First-principles data

Within the study of doping limits (r²SCAN, against HSE06's band edges), Sr₂Cu₂MgO₂S₂ [I4/mmm] is found to have an n-type doping limit below the CBM of 1.94 eV, a p-type doping limit relative to the valence band maximum of -0.11 eV and a lesser of the p-type doping limit above EV and the n-type doping limit below EC of -0.11 eV.